With HSE06, we obtain for an O vacancy holding one H (charge 0; as H on metal; the missing O was bonded to 4 Ga; nearest metals Ga at 1.6 Å, Ga at 2.0 Å, Ga at 2.2 Å, Ga at 2.2 Å and Ga at 3.3 Å) in a-Ga2O3 (remark: not checked against measurements; a learned potential made the glass; it may ionize in a larger cell) an energy relative to the mean of the two neighbouring charge states (positive if this form is never stable) of 0.75 eV. With HSE06, we obtain for an O vacancy with one H 2.8 Å away (charge 0; as H on metal; the missing O was bonded to 1 Ga and 3 Zn; the metals nearest to the vacant site are Zn at 1.9 Å, In at 2.2 Å, Zn at 2.6 Å, Zn at 2.7 Å and Zn at 3.1 Å) in amorphous InGaZnO4 cooled from the melt at 3 K/ps (remark: not checked against measurements; a learned potential made the glass; it may ionize in a larger cell) an energy relative to the mean of the two neighbouring charge states (positive if this form is never stable) of 1.43 eV. With HSE06, we obtain for an O vacancy holding one H (charge 0; as H on metal; the missing O was bonded to 2 Ga and 1 Zn; nearest metals Ga at 1.7 Å, Zn at 2.0 Å, Ga at 2.9 Å, Zn at 3.0 Å and Zn at 3.3 Å) in a-GaZnO (Ga:Zn = 1:5) (remark: not checked against measurements; a learned potential made the glass; it may ionize in a larger cell) an energy relative to the mean of the two neighbouring charge states (positive if this form is never stable) of 0.48 eV.